DFT results

Compound	Space group	System	Functional	Result
C1 Ga1 Ge1 V1	P3m1, #156	-	revPBE	net magnetization 0.23 μB/atom
MnFe7	P2/m	+2% biaxial strain in the (001) plane	MEAM (force field)	mean atomic volume 12.1 Å3/atom